Simulation summary

Formula; Space group; Method; Remark; Energy of mixing from MgZn3SSe3 and MgZn3STe3 in the Pmm2 structure [meV/atom]
Zn3MgSTeSe2; Pmm2, No. 25; HSE; doubtful: it includes the strain energy of another functional's geometry; 13.49